Simulation summary

RPBE//rev-vdW-DF2 predicts that H2 adsorbed on Ir(111) precovered with 2.5 (Cp) per nm² (1.61 nm² cell) (remark: the same calculation in rev-vdW-DF2 missed its lab check on clean surfaces; the clean surface's cell may differ in width) has an adsorption energy relative to that on the clean surface (positive = destabilized) of -0.02 eV.
PBEsol on r2SCAN geometries predicts that vacancy-assisted gold migration in cubic Mo₃Si in Pm3̄n, no. 223 (on Mo's site, paired with a vacancy of Mo) (remark: not checked against measurements; an upper bound; activation energies built on it missed their lab check) has a diffusion barrier along [010] of 3.32 eV, an upper bound on the migration barrier for three-dimensional diffusion of 3.63 eV and a peak energy of the highest impurity–vacancy exchange step, measured from the most strongly bound impurity–vacancy pair of 1.80 eV.
r2SCAN+rVV10 predicts that SiMe2(NMe2)2 adsorbed on bare In0.5Ga0.5As(110) (coverage 0.69 per nm², intact) (remark: the alloy is an ordered stand-in) has a net Bader charge of the adsorbate of 0.05 e and a vacuum level shift ΔE_vac due to adsorption of -0.88 eV.
HISS + transition-state theory with r2SCAN prefactors predicts that an O vacancy in amorphous In-Ga-Zn oxide (In:Ga:Zn = 3:1:1) (168-atom sample no. 3) (remark: a learned potential made the glass; not checked against measurements) has a log10 of the Arrhenius prefactor of the diffusivity in cm²/s for charge +2 between 100 and 400 °C of -0.3.
DFT-LDA predicts that KNbO₃ perovskite ((110) film at +2% biaxial strain, space group Cm, pseudocubic axes a ≤ b) (remark: not checked against measurements; functionals give different space groups; the cell is polar, so this may be a frozen ferroelectric's response; one mode may be slightly unstable) has a formal-charge ionic polarization of 24.9 μC cm⁻².
r2SCAN ΔSCF on r2SCAN+rVV10 geometries gives a Si atom (in a molecule with no bond to the surface; bonded to F and 3 C) of intact adsorbed SiMe3F on amorphous SiO2 with 4.1 OH per nm² (coverage 0.69 per nm²) (remark: its lab check passed, but had no case like this; one small patch, and a learned potential made the glass; the surface is metastable, as it has a lower form) a binding energy E_b of the silicon 2p3/2 level with respect to the vacuum level of the surface without adsorbates (calibrated to one measured line) of 106.59 eV, a Si 2p3/2 relative binding energy (substrate line set to zero) of -2.27 eV, an initial-state component of the Si 2p3/2 binding energy shift with respect to the substrate line of -2.17 eV and a final-state contribution to the Si 2p3/2 core-level shift relative to the substrate peak of -0.10 eV.
r²SCAN gives the Pt_Si–Naᵢ center in diamond cubic Si (in its lowest form at each charge) (remark: the spin is unsure) a lowest of the three principal elastic dipole components, charge +1, Fermi level pinned to the VBM (positive = lattice dilation) of 3.7 eV, a middle principal elastic dipole moment at charge +1, Fermi level at VBM (sign convention: positive expands the crystal) of 4.0 eV and a maximum principal elastic dipole, charge +1, E_F − E_VBM = 0 (positive for expansion) of 16.2 eV.
DD-r2SCAN gives the N_O–N_O center in o-HfO₂ in Pca2₁, no. 29 (in its lowest form at each charge) (remark: the supercell may bias an open shell's anisotropy; not checked against measurements) a biaxial strain coefficient of the formation energy ((001) plane, tensile strain positive) in charge state +3, Fermi energy at the valence-band maximum of -256 meV/% and a formation energy strain slope, uniaxial tension ∥ [100], q = +3, E_F − E_VBM = 0 of -133 meV/%.
rev-vdW-DF2 gives the band of the N-C stretch of CH3 bonded to N (mixed with the C-C stretch of CH3 bonded to C; the lower in wavenumber of 2 such; one mode per cell) at the reacting site after the step Hf(NEtMe)4 → Hf(NEtMe)3* + NEtMe* on bare (0001) surface of β-Si₃N₄ (1.5 nm² cell) (remark: not checked against measurements; the product may have lower forms) a surface-normal component of the infrared intensity per cell of 0.1 km/mol.
r²SCAN predicts that Sb migration by the vacancy mechanism in Pd2Si in P-62m (on Pd's site, paired with a vacancy of Pd) (remark: not checked against measurements; the host rearranges differently round the pair and the lone vacancy) has a solute–vacancy binding enthalpy at 0 K (positive when the pair is bound) of 0.43 eV.
LAK on r2SCAN geometries gives an O atom (bonded to 2 In and 2 Ga; 3.09 Å from the defect) at an O vacancy (charge +2; the missing O was bonded to 1 In, 1 Ga and 1 Zn; nearest metals Ga at 2.1 Å, Zn at 2.1 Å, In at 2.2 Å, Ga at 3.1 Å and Ga at 3.3 Å) in amorphous In-Ga-Zn oxide (In:Ga:Zn = 3:2:1) (remark: such values missed their lab check; a learned potential made the glass) a ¹⁷O quadrupole coupling constant (C_Q) of 2.23 MHz.
LDA on r2SCAN+rVV10 geometries gives a free-standing (101) film of 6 cation layers cut from tetragonal (P42/nmc) ZrO2 (indexed on a 3.6 × 3.6 × 5.2 Å cell, with 2 H2O taken up on each face, doped with 2 Gd for Zr and 1 O vacancy per 45 Å² cell, dopants in the second cation layer) (remark: not checked against measurements; includes a lasting rearrangement of the host; sensitive to the arrangement of H) a doping-induced change in the vacuum level difference (dopant-side surface minus opposite surface) of -0.63 eV.
rev-vdW-DF2 gives additional H adatom on Al/Ir-terminated IrAl(110) already covered with 7.8 H per nm² (1.02 nm² cell) (remark: this method missed its lab check on clean surfaces) an energy of formation from H₂(g) of -0.51 eV and an adsorption energy relative to that on the clean surface (positive = destabilized) of 0.11 eV.
r2SCAN+rVV10 gives wurtzite GaN with 8.33% Mg and 8.33% Zr on the cation sublattice ((0001) film at 0% biaxial strain, one quasi-random Ga40Mg4Zr4N48 cell, uniform polarization reversal through the layered hexagonal structure) (remark: this method missed its lab check; real films switch at far lower fields) an intrinsic coercive field from max. dE/dP along the path, forward switching of 35.3 MV/cm and an intrinsic switching field from the maximum slope of the energy path, backward of 35.1 MV/cm.
r2SCAN+rVV10 gives the reaction SiH3* → SiH2* + H* (decomposition of an adsorbed fragment; the group's H moves to a surface Ga atom that is two bonds from its site, and its Si atom bonds to a surface P atom that is three or more bonds from its site) at two bonded surface atoms (Ga-SiH3 and P-H) on otherwise bare GaP(110) surface (1.25 nm² cell) a H–Ga interatomic distance for the new bond in the product structure of 1.55 Å and a Si–P interatomic distance for the new bond in the product structure of 2.36 Å.
r²SCAN gives an O atom (bonded to 2 Ga and 1 Zn at 1.82 to 2.05 Å) in a-GaZnO (Ga:Zn = 5:1) (defect-free, quenched sample 4) (remark: such values missed their lab check; a learned potential made the glass) a ¹⁷O quadrupole coupling constant (C_Q) of 5.56 MHz and an EFG tensor asymmetry of 0.65.
r²SCAN gives Ga solute atom at the [11̄0]-axis Σ3 symmetric tilt CSL boundary on the (111) plane of bcc Mo (one solute atom per 0.69 nm²) (remark: only its sign was checked against measurements) a Rice-Wang embrittlement energy per solute atom, signed negative for embrittlers and positive for cohesion enhancers, solute not redistributed after cleavage of -0.04 eV and a change in ideal work of separation per area, solute remaining where cleavage leaves it of -0.01 J m-2.
transition-state theory with Eckart tunneling on CCSD(T)//ωB97X-D3(BJ) predicts that the silyl-transfer reaction Ti(CH₃)Cl₃ + SiHCl₃ → Ti(SiCl₃)(CH₃)Cl₂ + HCl in the gas phase (remark: not checked against measurements; its basis overbinds saddles with such heavy atoms, so the barrier is probably too low) has a log₁₀ of the rate coefficient in cm³ molecule⁻¹ s⁻¹ at 100 °C in the high-pressure limit of -42.7, a log₁₀ of the rate coefficient in cm³ molecule⁻¹ s⁻¹ at 200 °C in the high-pressure limit of -36.9, a log₁₀ of the rate coefficient in cm³ molecule⁻¹ s⁻¹ at 300 °C in the high-pressure limit of -33.1 and a log₁₀ of the rate coefficient in cm³ molecule⁻¹ s⁻¹ at 400 °C in the high-pressure limit of -30.4.
HSE06 ΔSCF gives an N atom (bonded to 4 Ga at 1.88 to 1.99 Å; 2.7 Å from the defect's centre; 4.3 Å into the GaN from the interface at the Ga face (0001) of GaN) at interstitial H (charge +1; 2.4 Å into the GaN from the interface at the Ga face (0001) of GaN) in a stack of epitaxial Al₀.₂₅Ga₀.₇₅N constrained to the in-plane lattice of its GaN(0001) substrate (remark: atoms' shifts narrowly missed their lab check; one small model of the interface; the alloy is an ordered stand-in) a N 1s BE shift vs. the same atom without the defect of 0.58 eV.
rev-vdW-DF2 predicts that SiBr₃I/Mo₅Si₃(110) (Si-terminated) (remark: this method missed its lab check on binding energies) has a harmonic-oscillator adsorption free energy at 10 Pa, 200 °C of 0.54 eV, a harmonic-oscillator adsorption free energy at 10 Pa, 300 °C of 0.80 eV and a harmonic-oscillator adsorption free energy at 10 Pa, 400 °C of 1.06 eV.
PBEsol on r2SCAN geometries predicts that vacancy-assisted cobalt migration in cubic PtAl₂ in Fm3̄m, no. 225 (on Al's site, paired with a vacancy of Al, rich limits set by the pure elements or spontaneous vacancies, ignoring other compounds) (remark: the same calculation in r2SCAN missed its lab check; diffusion in real samples may be far faster) has an activation energy of diffusion with equilibrium vacancies, Pt-rich of 2.25 eV and an activation energy of diffusion with equilibrium vacancies, Al-rich of 3.55 eV.
r²SCAN predicts that the Al_Zr–Y_Zr center in ordered Hf₀.₅Zr₀.₅O₂ in Pc, no. 7 (polar orthorhombic phase, Hf and Zr in alternate (001) planes, charge 0) has an atoms-in-molecules (AIM) charge of one hafnium atom 5.3 Å from the defect's center of 2.65 e and an atoms-in-molecules (AIM) charge of one zirconium atom 5.4 Å from the defect's center of 2.67 e.
PBE0-D3(BJ)/SMD//B3LYP-D4 predicts that the H₃PO₄-promoted aqueous-phase hydrolysis of the Si-N linkage in the SiF₃-NHSi(CH₃)₃ cluster representing SiCN (3 further explicit waters, etchant at 1 mol/L, associative path) (remark: this method missed its lab check; the change with temperature is unreliable; ωB97M-V's Si-N barriers are far below those from measured etch rates) has a log10 of the Eyring rate constant per bond (s⁻¹) at 80 °C and 1 M etchant of 4.6 and a log10 of the Eyring rate constant per bond (s⁻¹) at 160 °C and 1 M etchant of 5.4.
r2SCAN+rVV10 on rescaled r2SCAN geometries gives He migration by the interstitial mechanism in WSi2 in I4/mmm (remark: not checked against measurements) a migration barrier for 3D diffusion without ZPE correction of 1.46 eV and an energy barrier to diffusion in 3D with zero-point vibrational energy from r2SCAN of 1.44 eV.